DFT (LDA) gives a (101)-oriented tetragonal ZrGeSb surface [P4/nmm] (13.8 Å thick film) a work function of 4.81 eV.
DFT-PBEsol gives a (110)-oriented tetragonal TiRu$_{2}$Al surface [P4/mmm] (6.4 Å thick film) a work function of 4.71 eV.
DFT-PBEsol gives a freestanding sheet of trigonal Sn$_{4}$S$_{4}$Te$_{3}$Se [P3m1] (1-layer) (remark: doubtful) a work function of 4.96 eV.
r²SCAN+rVV10 gives a sheet of NbWS4 [Pmma] (2 layers) a work function of 6.12 eV.